Calculated properties

At the DFT-PBEsol level, the band of the bend of OH bonded to two Al (the 2nd highest in wavenumber of 3 such; 2 modes per cell) at the reacting site before the step O-H* + MoCl5 → O-MoCl4* + HCl on hydroxylated α-Al2O3(0001) slab bearing 15.3 bridging OH per square nanometer of surface (1.4 nm² surface cell) (remark: such values missed their lab check in r2SCAN+rVV10; less sure, as it couples to atoms that were held) shows an intensity-weighted band center in the harmonic approximation of 777 cm^-1.
According to r²SCAN+rVV10, Pt(MeCp)Me3 adsorbed on amorphous HfO2 with 6.7 OH per nm² (coverage 0.84 per nm², intact) (remark: one small patch, and a learned potential made the glass) has a closest nonbonded contact between adsorbate H and surface Hf of 3.02 Å and a largest Δr(Pt–C) upon adsorption of -0.034 Å.